Calculated properties

formula, symmetry, system, functional, remark, result
monoclinic hafnium(IV) oxide, -, "zirconium atom occupying a hafnium lattice site neighboring a fluorine atom occupying an oxygen lattice site (ZrHf–FO), charge 0, spin 1/2, on the O site with 3 Hf at a mean 2.08 Å, about C1 symmetry, nucleus: Hf with 7 O at 2.03 to 2.25 Å, 3.37 Å from the atom with the most spin", HSE06, -, Voronoi spin population of the atom 0.023 electrons; integrated d spin density inside the atomic PAW sphere 0.019 electrons
hexagonal lanthanum sesquioxide, -, "yttrium atom occupying a lanthanum lattice site neighboring a germanium atom occupying a lanthanum lattice site (YLa–GeLa), charge 0, spin 1/2, about Cs symmetry, nucleus: La with 7 O at 2.38 to 2.78 Å, 3.93 Å from the atom with the most spin, mean of 2 alike", r2SCAN on HSE06 geometries, this charge is never the stable one, Voronoi spin population of the atom 0.005 electrons
diamond cubic Si, Fd-3m, "Ga on Si's site next to interstitial Mn, charge 0, spin 2, about Cs symmetry, nucleus: Si with 4 Si at 2.36 to 2.42 Å and 1 Mn at 2.74 Å, 2.74 Å from the atom with the most spin", HSE06, -, Voronoi spin population of the atom 0.011 electrons; PAW-sphere s spin population of the atom 0.002 electrons; net p-electron spin within the atom's projector augmented-wave sphere 0.007 electrons
beta-trisilicon tetranitride, -, "hafnium atom occupying a silicon lattice site neighboring a carbon atom occupying a silicon lattice site (HfSi–CSi), charge -1, spin 1/2, about Cs symmetry, nucleus: Si with 4 N at 1.69 to 1.73 Å, 2.68 Å from the atom with the most spin", r2SCAN on HSE06 geometries, -, Voronoi spin population of the atom 0.026 electrons
cubic yttrium sesquioxide, "Ia-3, cubic", "nitrogen atom occupying an oxygen lattice site neighboring a germanium atom occupying an yttrium lattice site (NO–GeY), charge +3, spin 1/2, on the Y site with 6 O at a mean 2.28 Å, about C1 symmetry, nucleus: Y with 6 O at 2.20 to 2.42 Å, 3.27 Å from the atom with the most spin", r2SCAN on HSE06 geometries, -, Voronoi spin population of the atom 0.005 electrons
HfSiO4 (hafnium(IV) silicate), "I4_1/amd, tetragonal", "oxygen monovacancy neighboring a lanthanum atom occupying a hafnium lattice site (VO–LaHf), charge 0, spin 1/2, about Cs symmetry, nucleus: Si with 3 O at 1.61 to 1.62 Å, with the most spin", DD-PBE0 on HSE06 geometries, this charge is never the stable one, Voronoi spin population of the atom 0.554 electrons
Si2N2O, Cmc21, "P on Si's site next to P on Si's site, charge +1, spin 1/2, about C1 symmetry, nucleus: Si with 1 O at 1.61 Å and 3 N at 1.71 to 1.75 Å, 3.01 Å from the atom with the most spin", r2SCAN on HSE06 geometries, this charge is never the stable one, Voronoi spin population of the atom 0.009 electrons
HfZrO4, Pc, "Al on Zr's site next to a vacancy of O, polar orthorhombic phase, Hf and Zr in alternate (001) planes, charge 0, spin 1/2, on the O site with 2 Hf and 2 Zr at a mean 2.19 Å, about C1 symmetry, nucleus: Hf with 6 O at 2.03 to 2.23 Å, 3.52 Å from the atom with the most spin", PBEsol on HSE06 geometries, -, Voronoi spin population of the atom 0.182 electrons
baddeleyite (zirconium(IV) oxide), -, "oxygen monovacancy neighboring a gallium atom occupying a zirconium lattice site (VO–GaZr), charge -2, spin 1/2, on the O site with 3 Zr at a mean 2.09 Å, about C1 symmetry, nucleus: Zr with 7 O at 2.05 to 2.28 Å, 3.38 Å from the atom with the most spin", r2SCAN on HSE06 geometries, -, Voronoi spin population of the atom 0.052 electrons
GaAs (gallium monoarsenide), -, "tungsten atom occupying a gallium lattice site (WGa), charge 0, spin 1/2, about D2d symmetry, nucleus: Ga with 4 As at 2.45 to 2.47 Å, 4.02 Å from the atom with the most spin, mean of 8 alike", r2SCAN on HSE06 geometries, the ground state is unsure, Voronoi spin population of the atom 0.005 electrons
AlN (aluminium nitride), -, "silicon atom occupying an aluminum lattice site neighboring a hafnium atom occupying an aluminum lattice site (SiAl–HfAl), charge +1, spin 1/2, about C1 symmetry, nucleus: Si with 4 N at 1.73 to 1.78 Å, part of the defect, 3.25 Å from the atom with the most spin", HSE06, sensitive to the k-mesh, Voronoi spin population of the atom 0.018 electrons; PAW-sphere s spin population of the atom 0.008 electrons; net p-electron spin within the atom's projector augmented-wave sphere 0.008 electrons; integrated d spin density inside the atomic PAW sphere 0.002 electrons
4H-carborundum, -, "carbon self-interstitial neighboring a vanadium atom occupying a silicon lattice site, 4H polytype, charge 0, spin 1/2, on the quasi-cubic site of Si, about Cs symmetry, nucleus: Si with 4 C at 1.86 to 1.90 Å, 2.96 Å from the atom with the most spin, mean of 2 alike", r2SCAN on HSE06 geometries, -, Voronoi spin population of the atom 0.011 electrons
GaP (gallium monophosphide), -, "gallium monovacancy neighboring a tellurium atom occupying a phosphorus lattice site (VGa–TeP), charge +1, spin 3/2, about C3v symmetry, nucleus: Ga with 3 P at 2.34 to 2.35 Å and 1 Te at 2.68 Å, 4.58 Å from the atom with the most spin, mean of 3 alike", PBEsol on HSE06 geometries, the ground state is unsure; not a gapped ground state in this method, Voronoi spin population of the atom 0.030 electrons
rutile SnO2, P42/mnm, "Ta on Sn's site next to Zn on Sn's site, charge +1, spin 1, about C1 symmetry, nucleus: Ta with 6 O at 1.86 to 2.09 Å, part of the defect, 4.9 Å from the atom with the most spin", HSE06, -, Voronoi spin population of the atom -0.002 electrons; PAW-sphere s spin population of the atom -0.001 electrons; integrated d spin density inside the atomic PAW sphere -0.002 electrons
MgO (magnesium monoxide), -, "niobium atom occupying a magnesium lattice site (NbMg), charge 0, spin 3/2, about Oh symmetry, nucleus: Nb with 6 O at 2.21 Å, part of the defect and with the most spin", DD-PBE0 on HSE06 geometries, -, Voronoi spin population of the atom 2.218 electrons
zinc blende SiGe, "F-43m, cubic", "interstitial zinc atom (Zn_i), an ordered alloy, charge +1, spin 1/2, about Td symmetry, nucleus: Si with 4 Ge at 2.40 Å, 7.22 Å from the atom with the most spin, mean of 4 alike", PBEsol on HSE06 geometries, another electronic state than HSE06's; not a gapped ground state in this method, Voronoi spin population of the atom 0.004 electrons